PtSiZr (No. 62) / r2SCAN / density: 10.64 g/cm³ / energy above competing phases: -119 meV/atom / cohesive energy: 6.57 eV/atom / states at Fermi level: 0.08 per eV per atom
F6MgNi2 (No. 162) / r2SCAN / volume: 10.8 Å³/atom
L21 GaNbNi2 (110) surface / RPBE / adsorption energy of CO by RPBE: -1.98 eV
manganomanganic oxide (Mn3O4) (No. 141) / r2SCAN+U / shear modulus: 50 GPa / Young's modulus: 133 GPa
lead diselenide (PbSe2) (No. 140) / r2SCAN / density: 7.41 g/cm³ / energy above competing phases: 43 meV/atom / cohesive energy: 3.03 eV/atom
AlCu3S4 (No. 215) / r2SCAN / magnetic moment: 0.00 μB/atom
MgMnTe2 (No. 115) / r2SCAN+rVV10 / bulk modulus: 40 GPa
Ba3P4Pd4 (No. 47) / r2SCAN / bulk modulus: 84 GPa